First-principles data

Calculations on In2O (Pn-3m, cubic) with r²SCAN yield a lowest ω_opt(Γ) (< 0 if imaginary) of -85.50 1/cm.

Calculations on C11b Hf2Cu with GGA-PBEsol yield a theoretical density of 12.92 g/cm3, a mean nearest-neighbor separation of 2.803 Å, an a-axis lattice constant of 3.134 Å, a length of lattice vector c of 11.01 Å and a mean Cu-site bond distance (CN = 12) of 2.914 Å. As measured, Hf2Cu (I4/mmm) has a = 3.164, c = 11.153 Å (C11b).